Simulation summary

| crystal | space group | system | method | remark | result |
|---|---|---|---|---|---|
| La2Zr2O7 pyrochlore | - | (001) plane strained biaxially by -2% | HSE | doubtful | harmonic mean of the directional hole effective masses 0.798 m0 |
| Sr2Ca4SeTe5 | C2/m | -2% uniaxial strain along [010] | r²SCAN | - | harmonic mean of the directional hole effective masses 0.389 m0; E_strained − E_unstrained 2.533 meV/atom; uniaxial tensile stress (negative in compression) -1.184 GPa |
| Kr | Fm-3m, no. 225 | at a pressure of 4 GPa | r2SCAN+D3(BJ) | doubtful | harmonic mean of the directional hole effective masses 1.143 m0 |
| CaC2 | I4/mmm, no. 139 | (001) plane strained biaxially by +3% | GGA-PBEsol | - | harmonic mean of the directional hole effective masses 2.138 m0; E_strained − E_unstrained 10.01 meV/atom; half-trace of the in-plane stress tensor (compression negative) 3.313 GPa |
| H3Se2 | P1, no. 1 | at a pressure of 4 GPa | r2SCAN+D3(BJ) | - | harmonic mean of the directional hole effective masses 0.771 m0 |
| SnH3Br | Cmc21, no. 36 | - | DFT-LDA | - | harmonic mean of the directional hole effective masses 0.907 m0 |
| Ag2SiTe3 | Cc | - | r²SCAN | - | harmonic mean of the directional hole effective masses 0.202 m0 |
| C18H10Br2O2S2 | P21/c, no. 14 | - | r2SCAN+D3(BJ)-ATM | - | harmonic mean of the directional hole effective masses 4.241 m0 |